Calculated properties

formula	space group	system	method	QTAIM charge of the Ge atom with the defect in the 0 charge state [e]	QTAIM charge of the Ge atom with the defect in the -1 charge state [e]
Al2SbAs	P-4m2	Ge on As's site, an ordered alloy	r2SCAN+rVV10	-2.17	-2.28